DFT results

CH2C(O)CHC(CH)O adsorbed on Ir(100) / RPBE//rev-vdW-DF2 (remark: the same calculation in rev-vdW-DF2 missed its lab check) / formation energy taking CH4(g), H2O(g) and H2(g) as reference states: 7.01 eV
BOC(CH3)(CHC(CH3)(O)) adsorbed on the Pt(111) surface / r2SCAN+rVV10//rev-vdW-DF2 (remark: the same calculation in rev-vdW-DF2 missed its lab check) / formation energy relative to BH3(g), H2O(g), CH4(g) and H2(g): 2.01 eV
cyclo[CCHCH2CH2CHCHCHCH] adsorbed on Al/Cu-terminated θ-CuAl2(101) / RPBE//rev-vdW-DF2 (remark: the same calculation in rev-vdW-DF2 missed its lab check) / formation energy (reference species: CH4(g), H2(g)): 10.88 eV
COOH adsorbed on Ru(0001) already carrying 5.9 CH3 adsorbates per square nanometre, 1.02 nm² cell / RPBE//rev-vdW-DF2 (remark: the same calculation in rev-vdW-DF2 missed its lab check on clean surfaces) / formation energy taking H2O(g), CH4(g) and H2(g) as reference states: 1.90 eV / adsorption energy difference from the bare surface (positive if weaker): 0.03 eV
interstitial H near the interface of Al2O3 on cation-terminated In0.5Ga0.5As(001), 0.4 Å into the amorphous Al2O3 from interface 1, the upper cation-terminated (001) face of In0.5Ga0.5As against Al2O3, bonded to 1 O at charge +1, bonded to 1 In at charge -1, Fermi level at the VBM of In0.5Ga0.5As, against H2 molecules / HISS (remark: one site in one model; includes a wider rearrangement of the stack; not converged with the cell's size; not checked against measurements) / formation energy of the -1 charge state: 1.80 eV
a C vacancy near the interface of Al2O3 on 4H-SiC(0001), 4.0 Å into the 4H-SiC from interface 1, the Si face, (0001), of 4H-SiC against Al2O3, at a site bonded to 4 Si, Fermi level at the VBM of 4H-SiC, against graphite / HISS (remark: one site in one model; not checked against measurements) / formation energy of the +2 charge state: 1.39 eV / formation energy of the +1 charge state: 3.24 eV / formation energy of the 0 charge state: 5.19 eV / formation energy of the -1 charge state: 8.39 eV / formation energy of the -2 charge state: 11.64 eV
adsorbed Mo(PF3)5 on the Mo–Si-terminated t-MoSi2(110) surface (t = tetragonal) / rev-vdW-DF2 (remark: this method missed its lab check) / ΔE_form (ref. Mo(s), HF(g), PH3(g), H2(g)): -10.41 eV
Zr(CH3NCH2)(N(CH3)2)3 adsorbed on Al-terminated D023-ZrAl3(110) / optB88-vdW//rev-vdW-DF2 (remark: the same calculation in rev-vdW-DF2 missed its lab check) / ΔE_form (ref. Zr(s), CH4(g), NH3(g), H2(g)): 2.87 eV
CHNH2 on the Al-terminated (10-11) surface of Ni2Al3 / r2SCAN+rVV10//rev-vdW-DF2 (remark: the same calculation in rev-vdW-DF2 missed its lab check) / formation energy taking CH4(g), NH3(g) and H2(g) as reference states: 0.66 eV
Cl at an interstitial site in amorphous In-Ga-Zn oxide (In:Ga:Zn = 5:1:3 at. ratio), mean over sites, Fermi level at the conduction band minimum, against ½Cl2 / DFT-r2SCAN (remark: a learned potential made the glass; not checked against measurements) / energy required to form the defect in charge state -1: -0.57 eV
interstitial O in amorphous In-Zn oxide (In:Zn = 1:3), at a site where it rests at charge 0 as a peroxide ion, with O bonded to Zn at 1.98 Å, Zn at 2.04 Å, Zn at 2.42 Å, and O bonded to Zn at 1.98 Å, Zn at 2.04 Å, Fermi level at the conduction band minimum, against ½O2 / DFT-r2SCAN (remark: a learned potential made the glass; not checked against measurements, and a related check on crystals missed; one site in one model; includes a lasting rearrangement of the glass) / energy required to form the defect in charge state -2: -0.39 eV
Mg on Hf's site near the interface of monoclinic HfO2(001) on amorphous SiO2, 1.2 Å into the monoclinic HfO2 from interface 2, at a site bonded to 7 O, Fermi level at the VBM of monoclinic HfO2, against hcp Mg and hcp Hf / HISS (remark: one site in one model; a hybrid's energy for a metal is a doubtful reference; not checked against measurements) / formation energy of the +2 charge state: 3.85 eV / formation energy of the +1 charge state: 5.91 eV / formation energy of the 0 charge state: 7.70 eV / formation energy of the -1 charge state: 9.96 eV / formation energy of the -2 charge state: 12.31 eV
V_O defect in the vicinity of the interface between a-Al2O3 and the (001) surface of SnO, 7.6 Å into the SnO from interface 2, at a site bonded to 4 Sn, Fermi level at the VBM of SnO, against O2 molecules / r2SCAN+rVV10 (remark: one site in one model; not checked against measurements) / formation energy of the +1 charge state: 4.54 eV / formation energy of the 0 charge state: 4.31 eV
H atom adsorbed on the mixed Co/Si-terminated CoSi(100) surface with 15.4 H/nm² preadsorbed, 1.56 nm² cell / optB88-vdW//rev-vdW-DF2 (remark: the same calculation in rev-vdW-DF2 missed its lab check on clean surfaces) / formation energy relative to H2(g): 0.01 eV
CH3CHOH adsorbed on Mo(110) already carrying 1.7 C6H6 adsorbates per square nanometre, 1.75 nm² cell / RPBE//rev-vdW-DF2 (remark: the same calculation in rev-vdW-DF2 missed its lab check on clean surfaces) / formation energy taking CH4(g), H2O(g) and H2(g) as reference states: 2.64 eV
NH2 adsorbed on Si-terminated NbSi2(10-12) precovered with 5.9 N per nm², 1.53 nm² cell / r2SCAN+rVV10//rev-vdW-DF2 (remark: the same calculation in rev-vdW-DF2 missed its lab check on clean surfaces; the surface itself rearranges; the layer has a lower arrangement that the search missed) / formation energy (reference species: NH3(g), H2(g)): -1.33 eV / adsorption energy difference from the bare surface (positive if weaker): 0.06 eV
interstitial O near the interface of SiO2 on Si0.75Ge0.25(001) strained to Si, 1.8 Å into the Si0.75Ge0.25 from interface 1, bonded to 2 Si at charge 0, bonded to 2 Si at charge -2, Fermi level at the VBM of Si0.75Ge0.25, against O2 molecules / HISS (remark: one site in one model; its rebonding leaves an atom further out short of a bond; its depth differs with its charge; not checked against measurements) / formation energy of the -1 charge state: 0.20 eV
OOH on MeCp-covered Rh(111) (MeCp coverage 1.9 nm⁻²), 1.57 nm² cell / rev-vdW-DF2 (remark: this method missed its lab check on clean surfaces; an adsorbed state may be short-lived) / formation energy (reference species: H2O(g), H2(g)): 2.86 eV
O at an interstitial site in amorphous In-Ga-Zn oxide (In:Ga:Zn = 1:1:2 at. ratio), at a site where it rests at charge 0 as a peroxide ion, with O bonded to Ga at 1.97 Å, Ga at 2.05 Å, and O bonded to Ga at 1.92 Å, Zn at 1.95 Å, Fermi level at the conduction band minimum, against ½O2 / DFT-r2SCAN (remark: a learned potential made the glass; not checked against measurements, and a related check on crystals missed; one site in one model; includes a lasting rearrangement of the glass) / energy required to form the defect in charge state -2: -0.93 eV
interstitial O atom in the vicinity of the a-Al2O3/a-SiO2 interface, 0.7 Å into the amorphous SiO2 from interface 2, bonded to 1 Al + 1 Si at charge +1, bonded to 1 Al + 1 Si at charge -2, Fermi level at the VBM of amorphous Al2O3, against O2 molecules / DFT-r2SCAN (remark: one site in one model; not checked against measurements) / formation energy of the 0 charge state: 1.05 eV
Cl_i defect in amorphous In-Ga oxide, cation ratio In:Ga = 1:5, at a site where it rests at charge -1 as a chloride ion, with Cl bonded to In at 2.57 Å, In at 2.94 Å, Fermi level at the conduction band minimum, against ½Cl2 / DFT-HSE06 (remark: a learned potential made the glass; not checked against measurements; one site in one model; includes a lasting rearrangement of the glass) / energy required to form the defect in charge state -1: -1.09 eV
interstitial O near the interface of HfO2/SiO2 on Si(110), 4.1 Å into the amorphous HfO2 from interface 3, the second interface of SiO2 with HfO2, bonded to 2 Hf + 1 O at charge 0, bonded to 3 Hf at charge -2, Fermi level at the VBM of Si, against O2 molecules / DFT-HSE06 (remark: one site in one model; not checked against measurements) / formation energy of the 0 charge state: 0.61 eV
atomic hydrogen on the aluminum/rhodium-terminated (110) face of RhAl precovered with rhodium at 15.8 atoms/nm², 1.01 nm² cell / r2SCAN+rVV10//rev-vdW-DF2 (remark: the same calculation in rev-vdW-DF2 missed its lab check on clean surfaces) / formation energy relative to H2(g): -0.77 eV / adsorption energy difference from the bare surface (positive if weaker): -0.17 eV
germanium substituting for silicon near the interface of amorphous SiO2 on amorphous InGaZnO4, 2.4 Å into the amorphous SiO2 from interface 2, at a site bonded to 4 O, Fermi level at the VBM of amorphous InGaZnO4, against Ge and Si / DFT-r2SCAN (remark: one site in one model; not checked against measurements) / formation energy of the 0 charge state: 3.75 eV
adsorbed SiH on Si-terminated Mo3Si(110) carrying 4.4 pre-adsorbed Cl per nm², 1.35 nm² cell / RPBE//rev-vdW-DF2 (remark: the same calculation in rev-vdW-DF2 missed its lab check on clean surfaces) / formation energy (reference species: SiH4(g), H2(g)): -0.48 eV
O at an interstitial site in amorphous In-Ga-Zn oxide (In:Ga:Zn = 3:1:2 at. ratio), at a site where it rests at charge 0 as a peroxide ion, with O bonded to Ga at 1.86 Å, In at 2.27 Å, and O bonded to Zn at 2.02 Å, In at 2.32 Å, Fermi level at the conduction band minimum, against ½O2 / DD-PBE0 (remark: a learned potential made the glass; not checked against measurements, and a related check on crystals missed; one site in one model) / energy required to form the defect in charge state -2: -1.15 eV
copper substituting for indium near the interface of amorphous HfO2 on amorphous In3GaZn2O8, 0.6 Å into the amorphous In3GaZn2O8 from interface 2, at a site bonded to 6 O, Fermi level at the VBM of amorphous In3GaZn2O8, against fcc Cu and tetragonal In / HISS (remark: one site in one model; includes a wider rearrangement of the stack; a hybrid's energy for a metal is a doubtful reference; not checked against measurements) / formation energy of the +1 charge state: 2.41 eV
Ge vacancy near the SiO2 interface with fully relaxed (001)-oriented Si0.25Ge0.75, 6.1 Å into the Si0.25Ge0.75 from interface 2, at a site bonded to 3 Ge + 1 Si, Fermi level at the VBM of Si0.25Ge0.75, against Ge / DFT-r2SCAN (remark: one site in one model; a nearby site is lower; a lower state of another sort isn't counted; not checked against measurements) / formation energy of the -2 charge state: 3.78 eV
H* on Si-terminated TaSi2(10-12) pre-covered with 13.8 H nm⁻², 1.53 nm² cell / optB88-vdW//rev-vdW-DF2 (remark: the same calculation in rev-vdW-DF2 missed its lab check on clean surfaces; the surface itself rearranges) / formation energy relative to H2(g): -0.05 eV / adsorption energy difference from the bare surface (positive if weaker): 0.28 eV
TaH3(cyclo[CCHCHCHCH])Cp adsorbed on N-terminated ε-TaN(10-11) / optB88-vdW//rev-vdW-DF2 (remark: the same calculation in rev-vdW-DF2 missed its lab check; an adsorbate's ring lies on the surface, and has nearly left its metal) / formation energy, ΔE_form, using solid Ta, CH4 gas and H2 gas as references: 5.74 eV
S_O near the amorphous Al2O3/MoS2 monolayer heterointerface, 1.4 Å into the amorphous Al2O3 from interface 1, at a site bonded to 3 Al, Fermi level at the VBM of monolayer MoS2, against orthorhombic S8 and O2 molecules / HISS (remark: one site in one model; not converged with the cell's size; not checked against measurements) / formation energy of the 0 charge state: 3.41 eV
CHCHCHCHCCHCH on Al/Cu-terminated η2-CuAl(001) (axis setting b < c < a) / RPBE//rev-vdW-DF2 (remark: the same calculation in rev-vdW-DF2 missed its lab check) / formation energy (reference species: CH4(g), H2(g)): 10.21 eV